DFT results

CH3N_ad → CH2N_ad + H_ad on the (010) facet of ScSi terminated by both Sc and Si (axis lengths c < a < b) was studied in harmonic transition-state theory on RPBE//rev-vdW-DF2, where its base-10 logarithm of the forward reaction rate constant in s⁻¹ at 200 °C equals 7.9, its base-10 logarithm of the forward reaction rate constant in s⁻¹ at 300 °C equals 8.8, its base-10 logarithm of the forward reaction rate constant in s⁻¹ at 400 °C equals 9.5 and its log10 of the reverse reaction rate per site in s⁻¹ at unit coverages and 300 °C equals 5.9.
Within harmonic transition-state theory on r2SCAN+rVV10//rev-vdW-DF2, Ta(NH2)(HI)I4(ads) → Ta(NH2)I4(ads) + HI(ads) on ε-TaN(10-11) (N termination) (remark: the same calculation in rev-vdW-DF2 missed its lab check on barriers; further bonds break past the saddle) is found to have a base-10 logarithm of the forward reaction rate constant in s⁻¹ at 200 °C of 10.0, a base-10 logarithm of the forward reaction rate constant in s⁻¹ at 300 °C of 10.5, a base-10 logarithm of the forward reaction rate constant in s⁻¹ at 400 °C of 10.8 and a log10 of the reverse reaction rate per site in s⁻¹ at unit coverages and 300 °C of -19.1.